Computed values

According to r²SCAN shifted to the HSE06 gap, Ba₂LaRuO₆ in R-3 has a refractive index at 589 nm (E ⊥ c) of 2.36 and a refractive index for 589 nm light polarised parallel to the c-axis of 2.35.
According to DFT-r2SCAN, HfNbSnB in P-3m1 has a formation energy per atom of -0.5 eV per atom.